{"formula": "O interstitial near the amorphous HfO2/amorphous In3GaZn2O8 interface", "case": "1.0 Å into the amorphous HfO2 from interface 1, bonded to 2 Hf + 1 O + 1 Zn at charge +2, bonded to 1 Hf + 1 In + 1 Zn at charge -2, Fermi level at the VBM of amorphous In3GaZn2O8, against O2 molecules", "xc": "r2SCAN", "remark": "one site in one model; not checked against measurements", "formation energy (q = +1) [eV]": 0.35, "formation energy (q = 0) [eV]": 0.55, "formation energy (q = -1) [eV]": 1.36, "formation energy (q = -2) [eV]": 1.81}
{"formula": "zinc(II) oxide (ZnO)", "case": "Na–Li complex (Na_Zn–Li_i), Cs geometry, charge q = 0", "xc": "PBEsol at r2SCAN's lattice", "remark": "the structure may be metastable in r2SCAN", "interatomic distance d_Li–O from the defect Li, averaged over 2 adjacent O atoms [Å]": 1.870}
{"formula": "θ-aluminium oxide", "case": "Hf–Hf complex (Hf_Al–Hf_Al), charge +1, spin 1/2, on the Al site with 6 O at a mean 1.93 Å and the Al site with 6 O at a mean 1.93 Å, about Cs symmetry, nucleus: Al with 4 O at 1.74 to 1.78 Å, 3.25 Å from the atom with the most spin, mean of 2 alike", "xc": "r2SCAN on HSE06 geometries", "remark": "the isotropic part lacks core polarization", "²⁷Al isotropic hyperfine coupling constant [MHz]": 10.0, "²⁷Al anisotropic hyperfine constant b (A∥ = a + 2b) [MHz]": 0.53}
{"formula": "amorphous SiO2 with 4.1 F per nm²", "case": "etch step (*O)2SiF2 + HCl(g) → (*O)SiClF2 + *OH (HCl breaking the Si-O back bond; once the site has reacted with 1 HF), at the Si that starts bonded to F at 1.56, F at 1.57, O at 1.60 and O at 1.60 Å, whose 1.60 Å bond breaks, 1.45 nm² cell", "xc": "rev-vdW-DF2//r2SCAN+rVV10", "remark": "not checked against measurements; one patch of a glass that a learned potential made; one site of one small amorphous model; the surface is metastable, as it has a lower form", "ΔE_ads prior to reaction (< 0 when bound) [eV]": -0.23, "reaction energy ΔE_r (product relative to isolated reactants) [eV]": 0.13, "ΔE_r for the best of the sites examined (separated reactants to product) [eV]": -0.14}
{"formula": "aluminium nitride (AlN)", "case": "O–Zn complex (O_N–Zn_Al), charge +1, spin 1/2, about Cs symmetry, nucleus: N with 3 Al at 1.86 to 1.90 Å and 1 Zn at 1.92 Å, 3.26 Å from the atom with the most spin, mean of 2 alike", "xc": "DD-PBE0 on HSE06 geometries", "isotropic ¹⁴N hfcc [MHz]": 3.05, "¹⁴N anisotropic hyperfine constant b (A∥ = a + 2b) [MHz]": 5.32, "¹⁴N quadrupole coupling constant e²qQ/h [MHz]": 1.49, "∫(ρ↑ − ρ↓) dV over the atom's Voronoi cell [electrons]": 0.100}
{"formula": "Ni3Si", "sg": "Pm-3m", "case": "dissolved Cu, rich limits set by the pure elements or spontaneous vacancies, ignoring other compounds", "xc": "r2SCAN", "remark": "not checked against measurements", "activation energy for interstitial diffusion at equilibrium under Ni-rich conditions, referenced to the most stable site [eV]": 4.07, "activation energy for interstitial diffusion at equilibrium under Si-rich conditions, referenced to the most stable site [eV]": 4.65}
{"formula": "beta-gallia", "case": "S replacing O (S_O), O site type: 3 × Ga at mean 1.91 Å, spin polarization 0 μB at q = +2 and 1 μB at q = +1", "xc": "HISS", "remark": "one charge is never the lowest (negative U); this method missed its lab check", "double donor level (+2/+1) above E_v [eV]": 2.72, "double donor level (+2/+1) below E_c [eV]": 2.67}
{"formula": "Cr-doped Rh Σ5 (210)[001] symmetric tilt grain boundary (fcc)", "case": "solute coverage of one atom per 0.81 nm²", "xc": "RPBE", "remark": "the same calculation in r2SCAN missed its lab check", "ΔE_seg for the most stable segregation site, bulk Rh substitutional reference (negative = attractive) [eV]": -0.16}
{"formula": "rhodium monosilicide (RhSi)", "sg": "Pnma, no. 62", "case": "Br_i migration, stable configuration: substitutional Br on the Si sublattice plus the ejected Si atom", "xc": "PBEsol on rescaled r2SCAN geometries", "remark": "not checked against measurements; the lowest interstitial has a host atom off its site, which may take a high barrier to reach; the small cell strains the interstitial, raising its energy; the small cell strains the saddle, raising its energy; a lower path may have been missed", "classical energy barrier to three-dimensional migration (no ZPE) [eV]": 2.27, "3D diffusion barrier with r2SCAN zero-point correction [eV]": 2.27}
{"formula": "diffusion of the pair of substitutional S and a vacancy on Ru sites along the Σ7 (321)[-111] symmetric tilt grain boundary in CsCl-type RuAl", "xc": "RPBE", "remark": "not checked against measurements; the defect's lowest form includes an antisite, and might come apart", "E_segr vs the same defect in bulk RuAl (<0 = bound) [eV]": -1.53}
{"formula": "hydroxylated monoclinic HfO2(-111), with 2.3 terminal OH and 2.3 bridging OH per nm²", "case": "ordered monolayer of the silanetriol C4H12O3Si (O-H* + R-Si(OH)3 → O-Si(OH)2R* + H2O, R = butyl)", "xc": "BEEF-vdW on rev-vdW-DF2 geometries", "remark": "not checked against measurements; the silanes aren't cross-linked; a small difference, which magnifies errors; at one density or more, protons moved, so the layer isn't quite the equation's product; at one density or more, includes a rearrangement of the surface", "ΔE per added molecule (2.29 → 4.58 molecules/nm², ΔE < 0 favorable) [eV]": -0.3}
{"formula": "F on O's site in amorphous In-Zn oxide (In:Zn = 1:2)", "case": "at an O site originally bonded to Zn at 1.93 Å, Zn at 2.07 Å, Zn at 2.07 Å, Zn at 2.15 Å, Zn at 2.16 Å, Fermi level at the conduction band minimum, against ½F2 and ½O2", "xc": "DD-PBE0", "remark": "a learned potential made the glass; not checked against measurements; one site in one model", "defect formation energy, q = +1 [eV]": -1.01}
{"formula": "reaction Hf(CpH)Cl* → Hf(CpH)* + Cl* on Hf/N-terminated HfN(100)", "xc": "harmonic transition-state theory on optB88-vdW//rev-vdW-DF2", "remark": "the same calculation in rev-vdW-DF2 missed its lab check on barriers", "log10(k_f/s⁻¹) at 200 °C": 3.3, "log10(k_f/s⁻¹) at 300 °C": 4.9, "log10(k_f/s⁻¹) at 400 °C": 6.1, "log10(k_rev/s⁻¹) at 300 °C, per site at unit coverages": 9.2}
{"formula": "cubic scandium(III) oxide", "case": "N replacing O (N_O), N↑ − N↓ equivalent to 1 μB at q = +4 and 2 μB at q = +3, higher-lying local minimum at q = +3", "xc": "r2SCAN", "remark": "it has rearranged away from the named sites; one charge is never the lowest (negative U); a lower electronic state was found; such values missed their lab check", "structural relaxation energy of the q = +4 state from the atomic positions of the q = +3 state [eV]": 1.08, "HR factor, q = +4, starting at the q = +3 geometry": 25, "ħω_eff, charge state q = +4, along the +4/+3 configuration coordinate [meV]": 37, "structural relaxation energy of the q = +3 state from the atomic positions of the q = +4 state [eV]": 1.04, "HR factor, q = +3, starting at the q = +4 geometry": 23, "ħω_eff, charge state q = +3, along the +4/+3 configuration coordinate [meV]": 38}
{"formula": "the gas-phase dissociative ionization e⁻ + NbF5(SMe2) → NbF4(SMe2)⁺ + F + 2 e⁻", "xc": "PBE0-D3(BJ)//ωB97X-D3(BJ)", "remark": "not checked against measurements", "reaction threshold energy from thermochemistry at 0 K [eV]": 12.22}
{"formula": "otherwise bare GaP(110)", "case": "reaction Al(CH3)2* → AlCH3* + CH3(g) (desorption of a radical) at a surface P atom, 1.25 nm² supercell", "xc": "r2SCAN+rVV10", "initial-state length of the breaking Al–C bond [Å]": 1.95}
{"formula": "Mg adatom on Al(110)", "xc": "r2SCAN+rVV10", "energy change for site exchange with a surface atom [eV]": -0.326}
{"formula": "Si(100)-p(2×2) with tilted dimers and no adsorbates", "case": "reaction CoCp2 → Co(C5H5)* + C5H5* (dissociative adsorption), 1.18 nm² supercell", "xc": "RPBE//r2SCAN+rVV10", "remark": "r2SCAN+rVV10 missed its lab check on barriers; a lower path may exist; its electronic state is in doubt; the saddle covers only part of the step", "activation energy from the adsorbed state [eV]": 1.22, "ΔE_TS with reactants at infinite separation as reference [eV]": 0.32}
{"formula": "formation of IrCl(CO)2* and CO* from IrCl(CO)3* on iridium (111) precovered with CH3 at an areal density of 5.8 × 10¹⁴ cm⁻²", "case": "supercell area of 1.03 nm²", "xc": "harmonic transition-state theory on r2SCAN+rVV10//rev-vdW-DF2", "remark": "the same calculation in rev-vdW-DF2 missed its lab check on clean surfaces' barriers; the saddle has no imaginary mode on a rigid slab; the layer rearranges into a higher form than its reference, and a lower one may exist; may be too fast, as any rise to the separated fragments isn't counted", "log₁₀ of the reaction probability per gas-surface collision at 300 °C, without blocking by the layer": 0.0}
{"formula": "the reaction MoOBr3* → MoBr3* + O* on Si-terminated hexagonal MoSi2(10-11)", "xc": "harmonic transition-state theory on optB88-vdW//rev-vdW-DF2", "remark": "the same calculation in rev-vdW-DF2 missed its lab check on barriers; the surface itself rearranges; further bonds break past the saddle", "log10(k_f/s⁻¹) at 200 °C": 3.7, "log10(k_f/s⁻¹) at 300 °C": 5.3, "log10(k_f/s⁻¹) at 400 °C": 6.4, "log10(k_rev/s⁻¹) at 300 °C, per site at unit coverages": 4.7}
{"formula": "amorphous oxide with a metal composition of In:Ga:Zn = 3:1:1", "case": "In atom (bonded to 6 O; to 5 O without the defect; 3.71 Å from the defect) at an O vacancy holding one H (charge -1; as H on metal; the missing O was bonded to 2 In and 2 Zn; nearest metals Zn at 1.7 Å, In at 1.9 Å, Zn at 2.2 Å, In at 2.4 Å and Zn at 3.3 Å)", "xc": "r2SCAN", "remark": "such values missed their lab check, which had only other elements; a learned potential made the glass; it may ionize in a larger cell; metals trap two of the electrons, and in HSE06 such forms are almost never as stable as charge +1", "¹¹⁵In NQCC (C_Q) [MHz]": 314, "asymmetry parameter of the nuclear quadrupole interaction": 0.51}
{"formula": "gallium zinc oxide (amorphous, 5 Ga per 1 Zn)", "case": "12 O atoms (those within 4 Å of the defect) at an O vacancy (charge +2; the missing O was bonded to 3 Ga; nearest metals Ga at 1.7 Å, Ga at 2.4 Å, Ga at 2.7 Å, Ga at 2.9 Å and Ga at 3.2 Å)", "xc": "r2SCAN", "remark": "not checked against measurements; a learned potential made the glass; without the cell's charged background, about 0.2 eV higher per unit of positive charge", "initial-state ⟨E_B(defect) − E_B(no defect)⟩ for the O 1s level of the same atoms [eV]": 0.32}
{"formula": "4H-SiC", "sg": "P63mc", "case": "P on Si's site next to interstitial N, in its lowest form at each charge", "xc": "DD-r2SCAN", "remark": "not checked against measurements", "relaxation volume ΔV_rel of the 0 charge state [Å³]": 8.1, "rate of change of formation energy with (001) in-plane biaxial tensile strain at charge 0 [meV/%]": -345, "dE_f/dε for uniaxial stress ∥ [100] (ε > 0 in tension, q = 0, min. over orientations) [meV/%]": -224, "highest slope of formation energy vs. tensile strain among defect orientations, uniaxial stress along [100], charge 0 [meV/%]": 35}
{"formula": "YAl3N4", "sg": "Cm, no. 8", "case": "Re replacing Y (Re_Y), atomically ordered alloy", "xc": "r2SCAN with HSE06 band edges", "zero-phonon transition energy for hole capture by the q = +1 defect [eV]": 1.96, "relaxation energy for hole capture in charge state +1 [eV]": 0.64, "mean energy of the phonons coupled to hole capture by a centre of charge +1 [meV]": 68, "lower bound on the HR factor for hole capture at charge +1": 9.5, "classical nonradiative hole-trapping barrier (defect charge +1 before capture) [eV]": 0.68, "PL band width W(300 K) for hole capture by the +1 state [eV]": 0.53}